Simulation summary

DFT (PBEsol) gives AgMnCdAlO$_4$ (I-4) an energy of formation of -1.49 eV per atom. r2SCAN meta-GGA gives TaAgCo$_4$ (F-43m) (remark: doubtful) an energy of formation of 0.05 eV per atom.